Simulation summary

With PBE0-D3(BJ)//ωB97X-D3(BJ), we obtain for the gas-phase EI fragmentation Ti(SH) + e⁻ → [SH]⁺ + Ti + 2e⁻ (remark: not checked against measurements; a ground state's spin is unsure) a thermochemical threshold at 0 K of 13.86 eV. With r2SCAN-D4//ωB97X-D3(BJ), we obtain for the gas-phase dissociative electron attachment e⁻ + RhMeCl2 → RhCl2 + CH3⁻ (remark: not checked against measurements; a ground state's spin is unsure) a thermochemical threshold at 0 K of 2.25 eV. With ωB97M-V//ωB97X-D3(BJ), we obtain for the gas-phase dissociative ionization e⁻ + Bi(vinyl)2 → Bi(vinyl) + C2H3⁺ + 2 e⁻ (remark: not checked against measurements) a thermochemical threshold at 0 K of 10.67 eV. With r2SCAN-D4//ωB97X-D3(BJ), we obtain for the gas-phase dissociative electron attachment e⁻ + NEtMe2 → CH3N(CH2)CH2CH3⁻ + H (parent molecule: ethyldimethylamine) (remark: not checked against measurements) a thermochemical threshold at 0 K of 4.10 eV. With PBE0-D3(BJ)//ωB97X-D3(BJ), we obtain for the polar dissociation of an isolated CH3CF2CH3 molecule to CH3CFCH3⁺ and F⁻ by electron impact (parent molecule: 2,2-difluoropropane) (remark: not checked against measurements) a thermochemical threshold at 0 K of 8.91 eV. Calculations on the polar dissociation of an isolated TiCl4(CO) molecule to TiCl3(CO)⁺ and Cl⁻ by electron impact with PBE0-D3(BJ)//ωB97X-D3(BJ) (remark: not checked against measurements) yield a thermochemical threshold at 0 K of 7.89 eV. Calculations on the gas-phase dissociative electron attachment e⁻ + nBuSH → nPr + CH2SH⁻ (parent molecule: 1-butanethiol) with B2GP-PLYP-D3(BJ)//ωB97X-D3(BJ) (remark: not checked against measurements) yield a thermochemical threshold at 0 K of 2.94 eV. Calculations on the gas-phase dissociative electron attachment e⁻ + As(O)H2 → As(O)H⁻ + H with CCSD(T)//ωB97X-D3(BJ) (remark: not checked against measurements) yield a thermochemical threshold at 0 K of 0.29 eV. With ωB97M-V//ωB97X-D3(BJ), we obtain for H atom elimination from C3H6 upon gas-phase electron capture to leave the CH3CCH2⁻ anion (parent molecule: propene) (remark: not checked against measurements) a thermochemical threshold at 0 K of 3.92 eV. Calculations on the gas-phase dissociative ionization e⁻ + Ir(MeCp)(C2H4) → Ir(C2H4) + MeCp⁺ + 2 e⁻ with r2SCAN-D4//ωB97X-D3(BJ) (remark: not checked against measurements; a ground state's spin is unsure) yield a thermochemical threshold at 0 K of 11.70 eV. Calculations on the gas-phase dissociative electron attachment e⁻ + nBuNH2 → nBu + NH2⁻ (parent molecule: butylamine) with PBE0-D3(BJ)//ωB97X-D3(BJ) (remark: not checked against measurements) yield a thermochemical threshold at 0 K of 2.96 eV. With PBE0-D3(BJ)//ωB97X-D3(BJ), we obtain for the gas-phase ion-pair formation e⁻ + HfMe(NMe2)2 → Hf(NMe2)2⁺ + CH3⁻ + e⁻ (remark: not checked against measurements) a thermochemical threshold at 0 K of 8.74 eV. Calculations on the gas-phase electron-impact dissociative ionization e + C2F5CH2OH → CF3CF2CHOH⁺ + H + 2e (parent molecule: 2,2,3,3,3-pentafluoro-1-propanol) with r2SCAN-D4//ωB97X-D3(BJ) yield a thermochemical threshold at 0 K of 12.07 eV. With ωB97M-V//ωB97X-D3(BJ), we obtain for the gas-phase ion-pair formation e⁻ + AcOtBu → (CH3)3COC(O)CH2⁺ (rearranged) + H⁻ + e⁻ (parent molecule: tert-butyl acetate) (remark: not checked against measurements) a thermochemical threshold at 0 K of 11.24 eV. Calculations on the gas-phase dissociative ionization e⁻ + InMe(nPr) → In(nPr)⁺ + CH3 + 2 e⁻ with CCSD(T)//ωB97X-D3(BJ) (remark: not checked against measurements) yield a thermochemical threshold at 0 K of 8.04 eV. Calculations on the gas-phase dissociative electron attachment e⁻ + Mn(iPr-amd) → Mn + iPr-amd⁻ (iPr-amd: N,N'-diisopropylacetamidinato) with B2GP-PLYP-D3(BJ)//ωB97X-D3(BJ) (remark: not checked against measurements) yield a thermochemical threshold at 0 K of 0.85 eV.